Calculated properties

compound; space group; system; functional; remark; result
α-cristobalite SiO2(101) with 4.9 single silanols per nm²; -; reaction O-H* + Sn(iPr)(NMe2)3 → O-Sn(iPr)(NMe2)2* + HNMe2 (first ligand exchange), 1.63 nm² cell; HSE06-D3(BJ)//r2SCAN+rVV10; "not checked against measurements; other bonds change too"; "reaction energy (from the separated reactants to the separated products) -1.55 eV; reaction energy (from the separated reactants to the adsorbed products, before desorption) -2.04 eV; desorption energy of the gaseous product 0.49 eV"
BaZrO₃ perovskite with 2 Na on Ba sites and 1 oxygen vacancy per 8 f.u.; -; lowest-energy ordering found, stress-free Pmm2 structure; PBEsol; not checked against measurements; "lowest zone-center optical phonon (39-atom cell, no LO-TO splitting) 31 cm-1; highest zone-center optical phonon (39-atom cell, no LO-TO splitting) 854 cm-1"
HfN (hafnium mononitride); Fm3̄m; freestanding 1.75 nm (110) film, 11-monolayer film, J ∥ [001], 300 K; RPBE on rescaled r2SCAN geometries; not checked against measurements; "ballistic conductance per width 18.8 G₀/nm; ballistic conductance per cross-sectional area 0.823 ×10¹⁵ S/m²; ratio to the bulk's ballistic conductance per area 0.789; ratio to the bulk's conductivity (at the same constant relaxation time) 0.655; share of the ballistic conductance in the majority spin channel 51 %"
an O vacancy near the interface of ZrO2/SiO2 on Si(001); -; 1.8 Å into the amorphous ZrO2 from interface 3, the second interface of SiO2 with ZrO2, at a site bonded to 3 Zr, Fermi level at the VBM of Si, against O2 molecules; HISS; "one site in one model; a lower structure may be missing; not checked against measurements"; formation energy (charge +2) 4.30 eV
the aqueous equilibrium [Ce(H2O)8]³⁺ + C3H6NO2⁻ ⇌ [Ce(C3H6NO2)(H2O)7]²⁺ + H2O; -; ligand, in any protonation state: L-alaninate; r2SCAN-D4/SMD//B3LYP-D4 with no outer waters; "the same calculation in ωB97M-V/SMD missed its lab check; the method's mean absolute error on like measurements is 10.1 log units; Ce's f orbital was held fixed, which can move it by several kJ/mol"; log10 of the binding constant at 25 °C 10.1
amorphous GeSe₂ network; -; one triplet O2 molecule, at the bottleneck of one simulation cell, centered 2.47 Å from the nearest atom of the unperturbed glass, shortest guest–host contact O···Se 3.01 Å; transition-state theory on r2SCAN+rVV10; "not checked against measurements; a learned potential made the glass; the search can miss sites where the gas takes an electron or reacts; the top is approximate, as no saddle converged; uncertain by an order of magnitude or more; a real film may be far more permeable"; "log10 of the permeability in mol/(m s Pa) (that cell's, dilute gas, 25 °C) -22.0; log10 of the permeability in mol/(m s Pa) (that cell's, dilute gas, 200 °C) -19.2; log10 of the permeability in mol/(m s Pa) (that cell's, dilute gas, 400 °C) -17.8"
single W adatom on the Mo(110) surface alloy with 25 at.% Pt in the outermost layer; -; -; transition-state theory on r2SCAN+rVV10; "not checked against measurements; the added element's arrangement is assumed; the prefactor is assumed, and may be tenfold off"; "rate per path of exchange with a surface atom (25 °C) 5.7e-08 s⁻¹; rate per path of exchange with a surface atom (100 °C) 0.00049 s⁻¹; rate per path of exchange with a surface atom (250 °C) 15 s⁻¹; rate per path of exchange with a surface atom (400 °C) 4600 s⁻¹"
bare monoclinic ZrO2(001); -; ordered monolayer of the phosphonic acid C4H11O3P (R-PO(OH)2 → RPO3H* + H*, R = butyl, H* on a surface anion), 3.73 molecules per nm², 1 per cell; optB88-vdW on rev-vdW-DF2 geometries; "this kind of calculation missed its lab check; such changes were mostly too negative; the surface may rebuild to a lower form"; change in work function on coating (the step in the vacuum level, with no band bending) -1.27 eV
second transition state in the aqueous oxidation of the Si-Si bond of SiHF2-SiH3 (a cluster model of silicon) by peracetic acid with HF; -; "3 further explicit waters, etchant at 1 mol/L, its parts already together, multistep oxidation; at this point: Si-O forms, Si-Si breaks, O-O breaks and H transfer"; B3LYP-D4/C-PCM; -; "Si-Si distance (bond to the leaving group) 2.427 Å; magnitude of the imaginary frequency 441 cm-1"
Si(100)-(2×1), with one H on each dimer atom; -; "etch step (*Si)2(*SiH)SiH + F2(g) → (*Si)(*SiH)SiHF + *SiF (F2 breaking the Si-Si back bond; doped with P; P in place of a subsurface Si, two bonds from the site), 1.18 nm² cell"; RPBE//r2SCAN+rVV10; "not checked against measurements; a state is metallic, and so sensitive to the k-mesh"; reaction energy (from the separated reactants to the product, at the best site found) -5.99 eV
CH₃CH₂OH* → CH₃CH₂O* + H* on Ir(111) precovered with 7.8 CO/nm²; -; slab cell with a surface area of 1.03 nm²; rev-vdW-DF2; "this method missed its lab check on clean surfaces' barriers; the layer rearranges into a higher form than its reference, and a lower one may exist; any barrier to entering the layer is left out"; energy of the transition state relative to the gas-phase reactant 0.19 eV
In-Ga-O in the amorphous phase (In:Ga at. ratio 2:1); -; "O atom (bonded to 2 In and 2 Ga; 2.64 Å from the defect) at an O vacancy (charge +2; the missing O was bonded to 3 Ga; nearest metals Ga at 2.2 Å, Ga at 2.5 Å, Ga at 2.6 Å, Ga at 2.8 Å and Ga at 3.1 Å)"; r²SCAN; "not checked against measurements; a learned potential made the glass; the structure isn't a minimum in HSE06; without the cell's charged background, about 0.2 eV higher per unit of positive charge; with the core hole its sign may differ"; "initial-state O 1s binding-energy shift (relative to its element's mean in the defect-free film) 0.51 eV; initial-state O 1s binding-energy shift (relative to the same atom without the defect) 0.13 eV"
vacuum-separated HfO₂ (101) slab containing 6 cation planes and constructed from the tetragonal structure (space group P42/nmc); -; indexed on a 3.6 × 3.6 × 5.2 Å cell, with 2 H2O taken up on each face, doped with 1 La for Hf and 1 interstitial H per 45 Å² cell, dopants in the outermost cation layer at the face with the lower vacuum level before doping; r2SCAN on r2SCAN+rVV10 geometries; "not checked against measurements; includes the doped film's leaving its phase; sensitive to the arrangement of H"; change on doping in the vacuum-level step (face with the higher vacuum level before doping minus face with the lower vacuum level before doping) 2.53 eV
wurtzite ZnS with 50% Mg on the cation sublattice; -; unstressed, one Zn₂₄Mg₂₄S₄₈ SQS, +P to −P along the lowest unconstrained path located, 48 f.u. switched; r²SCAN; not checked against measurements; switching barrier 63.3 meV per formula unit
PtAl₂ (platinum dialuminide); Fm3̄m; freestanding 0.63 nm (110) film, 3-monolayer film, J ∥ [001], 300 K; PBEsol on rescaled r2SCAN geometries; not checked against measurements; "ballistic conductance per width 7.14 G₀/nm; ballistic conductance per cross-sectional area 0.885 ×10¹⁵ S/m²; ratio to the bulk's ballistic conductance per area 0.959; ratio to the bulk's conductivity (at the same constant relaxation time) 0.674"
hydroxylated bixbyite In2O3(111), with 3.4 bridging OH per nm²; -; "Cl atom (in Cl3Hf; bonded to Hf; accepting an H bond from O; one of 2 alike) of reacted HfCl4 (split into Cl3Hf (on In and O) and Cl (on In)), coverage 0.56 per nm²"; PBEsol ΔSCF on r2SCAN+rVV10 geometries; "its lab check passed, but had no case like this; other products may be lower"; core-level Cl 2p3/2 binding energy (from the vacuum level of the adsorbate-free surface, calibrated to one measured line) 202.74 eV
amorphous In-Ga oxide (In:Ga = 1:1); -; "In atom (bonded to 6 O; 2.74 Å from the defect) at interstitial H (charge +1; as a hydroxyl; nearest metals Ga at 2.4 Å, Ga at 2.5 Å, In at 2.6 Å, In at 2.6 Å and In at 2.7 Å)"; r²SCAN; "such values missed their lab check, which had only other elements; a learned potential made the glass"; "quadrupole coupling C_Q of ¹¹⁵In -268 MHz; field-gradient asymmetry η 0.85"
organosilicate glass (SiCOH) with 25% of its bridges as Si-CH₂-Si (Si₃₂C₁₆O₄₈H₃₂ model); -; reaction Si-O + H2S → Si-SH + H-O of one molecule with one Si-O bond, representative scissile bond of 1.63 Å, attacked Si center 4-fold coordinated by O, departing O 2-fold by Si with a bond angle of 144°; PBE0-D3(BJ) on r2SCAN+rVV10 geometries; the glass is a bond-switching model; "computed gap of the cell at Γ (before the molecule comes) 7.01 eV; computed gap of the cell at Γ (with the molecule beside it, before it reacts) 7.00 eV; computed gap of the cell at Γ (at the transition state) 6.09 eV; computed gap of the cell at Γ (in the product) 6.59 eV"
TaN (tantalum mononitride); P6̄m2; (101̄0) cleavage with O replacing N atoms at the fracture plane, WC-type lattice, O density 2.95 nm⁻² or 1 in 4 primitive plane cells, charge-neutral cell, cut between atomic layers 1.70 Å apart, exposing N on one side and Ta on the other; r²SCAN; "not checked against measurements; r2SCAN probably overstates the clean faces' magnetism"; "change in the rigid work of separation per O atom (from the pure crystal's) -2.94 eV; peak traction (in rigid separation) 57.3 GPa; relative change in the peak traction (from the pure crystal's) -9.0 %"
In-Ga-O in the amorphous phase (In:Ga at. ratio 1:2); -; "In atom (bonded to 6 O; 3.18 Å from the defect) at an O vacancy holding one H (charge -1; as H on metal; the missing O was bonded to 2 Ga; nearest metals Ga at 1.4 Å, Ga at 1.7 Å, Ga at 2.6 Å, In at 2.9 Å and In at 3.5 Å)"; LAK on r2SCAN geometries; "such values missed their lab check, which had only other elements; a learned potential made the glass; metals trap two of the electrons, and in HSE06 such forms are almost never as stable as charge +1"; quadrupole coupling C_Q of ¹¹⁵In 115 MHz
bare (111) facet of bixbyite-structured Y₂O₃; -; reaction Y* + SiBr4(g) → [1 Si in Y's place, with 1 Br adsorbed]* + YBr3(g) at a top Y atom (originally bonded to 5 O), 1.94 nm² slab cell; r2SCAN+rVV10; not checked against measurements; reaction energy of the conversion -2.37 eV
HfSiO₄ (hafnium orthosilicate); I4₁/amd; B_Si–V_O center, charge 0, spin 1/2, about Cs symmetry, nucleus: Hf with 7 O at 2.10 to 2.29 Å, 3.61 Å from the atom with the most spin; HSE06; -; "net spin on the atom (in its Voronoi cell) 0.263 electrons; net s spin on the atom (in its PAW sphere) 0.003 electrons; net p spin on the atom (in its PAW sphere) 0.006 electrons; net d spin on the atom (in its PAW sphere) 0.162 electrons"
gaseous Ti(OEt); -; name: ethoxotitanium; binary-encounter-Bethe (BEB) theory on G0W0 levels//ωB97X-D3(BJ); "not checked against measurements; a ground state's spin is unsure"; "peak total electron-impact ionization cross section 13.3 Å²; electron energy at the peak of the ionization cross section 72 eV"
reaction 2 Co(iPr-amd)2(g) + 11 Al(CH3)3(g) + 19/2 H2(g) → Co2Al9(s) + 2 AlH2(iPr-amd)(g) + 6 CH3CHCH2(g) + 4 HCN(g) + 27 CH4(g); -; iPr-amd: N,N'-diisopropylacetamidinate; rev-vdW-DF2; this method missed its lab check, putting depositions too far uphill; "electronic reaction energy -14.04 eV; reaction free energy with each gas at 1 bar (200 °C) -21.96 eV; reaction free energy with each gas at 1 bar (300 °C) -23.73 eV; reaction free energy with each gas at 1 bar (400 °C) -25.40 eV"
BN (boron nitride); F4̄3m; point defect Pdᵢ; r2SCAN with HSE06 band edges; "a lower state may be missing; not converged with the cell's size; less sure for a partly filled d or f shell; an unsure finite-size correction; the host's gap may be too narrow"; "transition level above valence band (+2/0) 2.46 eV; transition level below conduction band (+2/0) 3.33 eV"
single manganese adatom at the B-type step edge, with its triangular microfacet, on aluminum (111); -; -; PBEsol; the adatom is metastable, as it's lower once it enters or rearranges the surface; energy at the step's foot relative to the terrace -1.070 eV
a-In–Ga–Zn–O with cation ratio In:Ga:Zn = 1:3:2; -; "Ga atom (with a share of the trapped electrons; neighbours O at 1.88, 1.91, 2.03 and 2.16 Å; nearest metal Ga at 2.44 Å; 1.58 Å from the defect) at an O vacancy (charge 0; the missing O was bonded to 1 In and 2 Ga; nearest metals Ga at 1.6 Å, Ga at 1.8 Å, In at 2.5 Å, Ga at 3.0 Å and Zn at 3.2 Å)"; HSE06 on r2SCAN geometries; "such values missed their lab check; a learned potential made the glass"; "quadrupole coupling C_Q of ⁷¹Ga -15.7 MHz; field-gradient asymmetry η 0.56"
a 2-atom Mg cluster on β-Si3N4(10-10) with 4.5 NH2 and 4.5 NH per nm²; -; lowest form found, unreacted with the surface; r2SCAN+rVV10; this method missed its lab check; "binding energy per atom against isolated adatoms (positive if bound) 0.14 eV; energy to detach one atom as an isolated adatom 0.28 eV; energy per atom relative to the bulk metal 1.32 eV; binding energy per atom against free atoms (positive if bound) 0.50 eV"
six-coordinate site of α-AlF₃(011̄2); -; ligand transfer F* + SOCl2 → Cl* + SOFCl, which hands Cl to a top Al atom (originally bonded to 6 F), 1.92 nm² slab cell; r2SCAN+rVV10; -; length of the new Cl-Al bond in the product 2.14 Å
bare wurtzite ZnO(10-10); -; "C atom (in C9H21O3Ti; bonded to 3 H and C; C-C 1.52 Å; one of 2 alike) of the adsorbed product of the step Ti(OiPr)4 → Ti(OiPr)3* + OiPr*, coverage 0.75 per nm²"; r2SCAN ΔSCF on r2SCAN+rVV10 geometries; "its lab check passed, but had no case like this; the product may have lower forms"; core-level C 1s binding energy (from the vacuum level of the adsorbate-free surface, calibrated to one measured line) 290.78 eV
monoclinic hafnia; P2₁/c; Hᵢ–Oᵢ center, M_tot = 1 μ_B at q = -2, M_tot = 0 μ_B at q = -3, metastable state at q = -3; r²SCAN; "one charge is never the lowest (negative U); the pair isn't bound at some charges; this method missed its lab check"; "transition level above valence band (-2/-3) 2.79 eV; transition level below conduction band (-2/-3) 1.80 eV"
amorphous InGaZnO₄ surface carrying 6.9 × 10¹⁴ OH/cm²; -; "band of the Al-Cl stretch of Cl bonded to Al (mixed with the Zn-O stretch of O bonded to Al and two Zn; one mode per cell) at the reacting site after the step O-H* + O-AlCl2* → (O)2AlCl* + HCl (earlier: AlCl3 monomer binds at O-H and loses Cl as HCl), 1.2 nm² per periodic cell"; PBEsol; "not checked against measurements; one small patch, and a learned potential made the glass; other bonds also changed, which the equation doesn't show; the product may have lower forms; less sure, as it couples to atoms that were held"; infrared intensity (per cell, field normal to the surface) 20 km/mol